Computed values

When tetragonal Ru2AuAl3 [#123] is calculated with PBEsol, the theoretical band gap is 0.0 eV.

When an orthorhombic RuCo5Al6(010) slab [#65] (slab thickness = 6.0 Å) is calculated with r²SCAN, the theoretical band gap is 0.0 eV.

We ran EV93 on Nb-site Mn in hexagonal Nb2V3Al [#194] (substitution level 1/12) and found that its density of states within about 0.4 eV of the Fermi level is 1.092 states/eV per atom, its spin polarisation near the Fermi level is -1.13 %, its net spin moment of the cell is 1.277 μB and its largest spin moment on one atom is 2.966 μB.

When a neutral Nb interstitial in orthorhombic Cu3NbS2Te2 [#35] (cell size N_atoms = 32) is calculated with Hartree-Fock, the net spin moment of the cell is 1 μB and the largest spin moment on one atom is 1.621 μB.

When a neutral vacancy on the Se sublattice (site 1 of 2) in rhombohedral InBiSe2 [#160] (cell size N_atoms = 28) is calculated with SCAN0, the theoretical widest gap near the Fermi level is 1.173 eV and the theoretical gap between filled and empty levels is 1.173 eV.

When Al substituting for Si in La3Pd2Si2N3 [I4/mmm] (1 in 10) is calculated with MACE-MPA-0 (machine-learned potential), the substitution energy is 0.4 eV.

We ran r²SCAN on neutral Al on the Zr site (site 1 of 2) in monoclinic Zn3Al2Zr3N8 [#8] (cell size N_atoms = 32) and found that its theoretical widest gap near the Fermi level is 2.211 eV and its theoretical gap between filled and empty levels is 0.000 eV.

We ran v2-sregTM on a neutral vacancy on the C sublattice in hexagonal Ti4C2AsSe [#187] (cell size N_atoms = 32) and found that its density of states within about 0.4 eV of the Fermi level is 0.488 states/eV per atom.

When Nb-site Hf (3-fold site) in hexagonal Nb4GaC3 [#194] (4.17% Hf-doped) is calculated with r²SCAN, the lattice constant a is 3.155 Å, the lattice constant c is 24.00 Å, the mean distance from the doped site to its 3 nearest neighbours is 2.224 Å and the change in volume per atom is 0.363 %.

We ran PBEsol on an orthorhombic ErGa(100) slab [#63] (slab thickness = 4.3 Å) and found that its largest spin moment on one atom is 2.389 μB.

In experiments on AlN (2H, P63mc), the band gap is 6.2 eV (direct). We ran r²SCAN+D3(BJ)-ATM on rock-salt aluminum nitride and found that its theoretical widest gap near the Fermi level is 5.596 eV and its theoretical gap between filled and empty levels is 5.596 eV.

When neutral Ge on the Si site in tetragonal La2Ru2GeSi [#99] (24-atom supercell, elemental reference states) is calculated with PET-OMAD-S (machine-learned potential), the defect formation energy is 0.3 eV.

When hexagonal vanadium diselenide (VSe2) [#194] is calculated with PBEsol+DMFT, the largest lasting moment of a d shell in the paramagnet is 0.660 μB and the largest instantaneous moment of a d shell is 1.951 μB.

When tetragonal Ba2Ga3Al4Si [#115] is calculated with HSE06 (remark: doubtful), the density of states within about 0.4 eV of the Fermi level is 0.175 states/eV per atom.

When a tetragonal HfNi2Si2(100) slab [#129] (slab thickness = 3.7 Å) is calculated with HISS, the theoretical band gap is 0.0 eV.

We ran TASK on a rhombohedral InAl3BAs5(11-20) slab [#160] (slab thickness = 3.9 Å) and found that its electron affinity is 3.2 eV.